Simulation summary

| Crystal | System | Theory | Remark | Result |
|---|---|---|---|---|
| amorphous Al2O3 with 7.2 OH/nm² | reaction C2H6ClOSi* + H* → C2H7ClOSi at a full inhibitor layer of dichlorodimethylsilane (bound by SiMe2Cl2 + H* → SiC2H6Cl* + HCl; 3.6 per nm²), in-plane cell area 1.11 nm² | r²SCAN+rVV10 | one patch of a glass that a learned potential made; the slab has a lower form | partial charge of the reacting Al atom at the transition state from Bader analysis 2.59 e; partial charge of the reacting H atom at the transition state from Bader analysis 0.63 e |
| reaction Al(Me-amd)(C2H5)2* → Al(C2H5)2* + Me-amd* on Al-terminated RuAl(100) | Me-amd: N,N'-dimethylacetamidinate | rev-vdW-DF2 | this method missed its lab check | forward activation barrier from the adsorbed reactant 0.65 eV; transition-state energy referenced to the vapor-phase reactant -1.27 eV |
| amorphous SiO2 with a surface OH density of 4.1 nm⁻² | etch step (*O)SiF3 + H2(g) → *OH + SiHF3(g) (H2 breaking the last Si-O back bond; once the site has reacted with 2 HF), Si site with initial Si-F bond lengths of 1.56, 1.57 and 1.57 Å and Si-O of 1.60 Å, cleavage of the 1.60 Å bond, 1.45 nm² surface cell | r²SCAN+rVV10 | one patch of a glass that a learned potential made; one site of one small amorphous model; the surface is metastable, as it has a lower form; charges from the smooth valence density | net atomic charge of the reacting Si in the TS from Bader analysis 3.23 e; net atomic charge of the reacting O in the TS from Bader analysis -1.54 e |
| the reaction CH2C(CH2)CO* → CH2CCH2* + CO* on Ru(0001) | - | harmonic transition-state theory on r²SCAN+rVV10//rev-vdW-DF2 | the same calculation in rev-vdW-DF2 missed its lab check on barriers | log10 of the forward rate constant in s⁻¹ at 200 °C 9.0; log10 of the forward rate constant in s⁻¹ at 300 °C 9.8; log10 of the forward rate constant in s⁻¹ at 400 °C 10.4; log10 of the reverse rate constant in s⁻¹ at 300 °C, per site at unit coverages 3.0 |
| InGaZnO4 (amorphous) | reaction Ga-O + H2 → Ga-H + H-O of one molecule with one Ga-O bond, at one 2.11 Å bond picked as typical, with the attacked Ga bonded to 5 O, and the leaving O to 1 Zn, 2 In and 1 Ga at angles of 98°, 110° and 139° to the bond | transition-state theory on r²SCAN+rVV10 | not checked against measurements; a learned potential made the glass; other bonds change too; may be several orders of magnitude too high; the search is unsure in glasses with a metal; reducing the cations instead may be far more favourable; no tunnelling or back reaction | intrinsic rate constant at 25 °C with the molecule in place at the bond (log10 of the value in s⁻¹) -20.2; log10 of the reaction rate per bond in s⁻¹ at 25 °C, in equilibrium with the gas at 1 bar -32.8 |
| In–O scission by 2 HF(aq) in the In(OH)2(H2O)-OIn(OH)2(H2O) cluster representing In2O3 | extra explicit H2O: 3, etchant: 1 mol/L, preassociated, pathway: metal binds incoming ligand first | PBE0-D3(BJ)/SMD//B3LYP-D4 | this method missed its lab check; includes the metal's uptake of water; the metal may hold too few waters; forms with a further bridge, which can be much lower, were left out | ΔGRC relative to isolated reactants (T = 25 °C) -72.0 kJ mol⁻¹; ΔG‡(TS1) vs. separated reactants (In–F formation + H transfer, 25 °C) -50.3 kJ mol⁻¹; relative Gibbs energy ΔG of the intermediate (bond uncleaved, incoming non-water group bound to the metal, 25 °C, separated reactants as zero) -93.1 kJ mol⁻¹; ΔG_TS2 relative to the free reactants (In-O breaking, T = 25 °C) -59.7 kJ mol⁻¹; Gibbs free energy change from the separated reactants to the product complex at 25 °C -77.6 kJ mol⁻¹ |
| the reaction Ru(CH2C(CH)CH2)* → Ru* + CH2C(CH)CH2* on Ru/Si-terminated CsCl-type RuSi(110) | - | RPBE//rev-vdW-DF2 | - | forward activation barrier from the adsorbed reactant 1.80 eV |
| beta-silicon nitride | N site at Wyckoff position 2c, on the 3-fold axis | HSE06 | - | on-site IFC of N (softest axis) 10.7 eV/Å²; on-site force constant of N along the intermediate principal axis 40.0 eV/Å²; on-site spring constant k_max of nitrogen in the direction of greatest stiffness 40.0 eV/Å² |
| freestanding (101)-oriented rutile TiO2 (P42/mnm) film 6 cation layers thick | in-plane lattice: relaxed, reference area: as cut, surfaces: bare | PBEsol on r²SCAN+rVV10 geometries | not checked against measurements | surface energy (mean of both faces) 1.13 J/m2; vacuum-level difference ΔE_vac between the two sides (absolute value) 0.00 eV |
| reaction IrCp(CO)* → Ir(Cp)* + CO* on Ir(211) | - | rev-vdW-DF2 | this method missed its lab check | forward activation barrier from the adsorbed reactant 0.58 eV |
| H-terminated Si(100)-(2×1), one H per dimer atom | etch step (*Si)2(*SiH)SiH + HCl(g) → (*Si)2SiHCl + *SiH2 (HCl breaking the Si-Si dimer bond), 1.18 nm² slab cell | rev-vdW-DF2//r²SCAN+rVV10 | not checked against measurements | E_ads of the reactant prior to reaction (more negative = stronger binding) -0.12 eV; ΔE from the separated reactants to the product -0.89 eV |
| two layers of pseudomorphic Mo on W(110) | - | RPBE | the added element's arrangement is assumed | workfunction 4.33 eV |